Calculated properties

| Crystal | Space group | Functional | Result |
|---|---|---|---|
| InSe<sub>3</sub>Si | P-31m | r2SCAN+rVV10 | formation energy from the elements -0.62 eV per atom |
| GaO<sub>4</sub>Sb | P2<sub>1</sub>/c | r2SCAN | atomic volume 10.8 Å³ per atom |